First-principles data

monoclinic Ga3AlN2As2 (space group Cm)
functional: PET-OMAD-S (machine-learned potential)
mean atomic volume: 16.4 Å^3/atom

tetragonal ThNAt (space group P4/nmm), atomically thin sheet, 1 monolayer
functional: rVV10
enthalpy of formation: -1.76 eV atom⁻¹

MnFe2Pt (space group I4/mmm), (100) surface, 7.2 Å film
functional: DFT (PBEsol)
remark: not the ground state
net magnetic moment μ: 2.30 Bohr magnetons per atom

monoclinic Pt4Ag (space group C2/m)
functional: HISS
electronic density of states near the Fermi level (within about 0.4 eV): 0.746 states/eV per atom

monoclinic Y2Pt2In3 (space group C2/m), point defect V_{Y}[0], supercell of 28 atoms
functional: DFT (PBEsol)
electronic density of states near the Fermi level (within about 0.4 eV): 0.578 states/eV per atom

tetragonal TaNi2Al3 (space group P4/mmm)
functional: PET-OMat-S (machine-learned potential)
elastic stiffness constant C44: 118.7 GPa
Poisson's ratio (Voigt–Reuss–Hill average): 0.295
isotropic aggregate V_P: 5.787 km s⁻¹
v_t (polycrystal): 3.118 km s⁻¹
elastic-constant Debye temperature T_D: 434.5 K

monoclinic YLu3Zn4P4O4 (space group Pm)
functional: MACE-MPA-0+D3(BJ) (machine-learned potential)
v_t (polycrystal): 2.808 km s⁻¹
elastic-constant Debye temperature T_D: 372.1 K

trigonal AuSnAs (space group P3m1), point defect Bi_{Sn}, 1 out of 9
functional: DFT (PBEsol)
electronic density of states near the Fermi level (within about 0.4 eV): 0.518 states/eV per atom

CaRhIrSn2 (space group P4/nmm), (100) surface, 6.6 Å film
functional: DFT (PBEsol)
WF: 4.03 eV

tetragonal Hf5CN4 (space group I4/mmm)
functional: DFT (PBEsol)
mean atomic volume: 11.6 Å^3/atom

tetragonal ordered BaMg0.75Zn0.25 (space group P4/mmm), point defect V_{Zn}[0], supercell of 32 atoms
functional: r2SCAN+SOC
electronic density of states near the Fermi level (within about 0.4 eV): 0.940 states/eV per atom

In2GaTe2Se (space group I4mm), (100) surface, 8.4 Å film
functional: r2SCAN+D4
electronic density of states near the Fermi level (within about 0.2 eV): 0.338 states/eV per atom

rhombohedral Ca4ZnSn2 (space group R-3m), point defect Sn_{Zn}[0], supercell of 28 atoms
functional: AM05
theoretical E_gap (HOMO-LUMO): 0.000 eV

trigonal Ir2HgO6 (space group P-31m), point defect V_{O}[0], supercell of 27 atoms
functional: BLYP
electronic density of states near the Fermi level (within about 0.4 eV): 0.738 states/eV per atom
spin polarisation near the Fermi level: -0.76 %
total spin magnetic moment of the cell: 1.647 μ_B
largest on-site spin moment: 0.391 μ_B

orthorhombic Ir2Co3PtAl2 (space group Pmmm)
functional: SOGGA
theoretical bandgap: 0.00 eV

SrSiAs2, film, in (110) orientation,, ~10 Å thick, indexed on the ordered crystal's axes, outermost As replaced by Sb
functional: DFT (PBEsol)
theoretical bandgap: 0.96 eV

orthorhombic Ta3MoSi2 (space group Fmm2), (110) face, 8.7 Å thick layer
functional: WC
remark: doubtful: it includes the strain energy of another functional's geometry
γ_surf: 2.62 J m-2

AcOBr (space group P4/nmm), (100) surface, 10.7 Å film
functional: HSE12s
theoretical bandgap: 4.83 eV

AmOCl (space group P4/nmm)
functional: HSEsol
remark: doubtful
theoretical bandgap: 2.05 eV

orthorhombic TaPd2 (space group Immm), point defect Na_{Ta}, 1 out of 9
functional: optB88-vdW
electronic density of states near the Fermi level (within about 0.4 eV): 0.586 states/eV per atom

Yb2Co3NiSi4 (space group C222)
functional: DFT (PBEsol)
remark: doubtful
electronic density of states near the Fermi level (within about 0.4 eV): 2.295 states/eV per atom

monoclinic Ni6AlTe2 (space group Cm), point defect Te_{i}[0], 36-atom supercell, referenced to the pure elements
functional: r2SCAN meta-GGA
E_form: 2.72 eV

MgCd2S3 (space group Immm), (010) surface, 10.7 Å film
functional: r2SCAN meta-GGA
IP: 5.39 eV

orthorhombic Sc2Ru3Al (space group Cmmm), (010) face, 13.1 Å thick layer
functional: r2SCAN meta-GGA
theoretical bandgap: 0.00 eV

cubic Ba2HfMoO6 (space group Fm-3m)
functional: mBEEF
electronic density of states near the Fermi level (within about 0.4 eV): 0.281 states/eV per atom
spin polarisation near the Fermi level: 99.79 %
largest on-site spin moment: 1.658 μ_B

monoclinic Co2PdPtNi5 (space group Cm)
functional: BLYP
theoretical bandgap: 0.00 eV

triclinic Pb2Cd6Se5Te3 (space group P1), point defect V_{Se}[0] (site 2 of 5), 32-atom supercell, referenced to the pure elements
functional: r2SCAN+SOC
remark: doubtful: it includes the strain energy of another functional's geometry
E_form: 2.72 eV

Ag2O3 (space group Fdd2), Cr substituting for Ag, 1 in 12
functional: r2SCAN meta-GGA
remark: doubtful
b lattice parameter: 13.02 Å
mean distance between the dopant and its 4 nearest neighbours: 1.804 Å

Ba3SrIr8Cu2Sb6 (space group Fmm2)
functional: PET-OMat-S (machine-learned potential)
mean atomic volume: 22.1 Å^3/atom

monoclinic CoGeO3 (space group C2/c), (001) face, 7.4 Å thick layer
functional: r2SCAN meta-GGA
IP: 5.85 eV

CaIr2GaSi, film, in (100) orientation,, ~8 Å thick, indexed on the ordered crystal's axes, outermost Ca replaced by La
functional: DFT (PBEsol)
remark: doubtful
electronic density of states near the Fermi level (within about 0.2 eV): 0.416 states/eV per atom

cubic Laves phase TiCo2, point defect Ag_{Ti}, 1 out of 16
functional: MACE-MPA-0 (machine-learned potential)
energy of substitution: 1.37 eV